DFT results

calcite-type GaBO3 | r2SCAN, without spin-orbit coupling, over all directions | conduction-band effective mass 0.59 m0
Ti2ON2 (P1) | HSE06 with spin-orbit coupling where it matters, over all directions | conduction-band effective mass 0.82 m0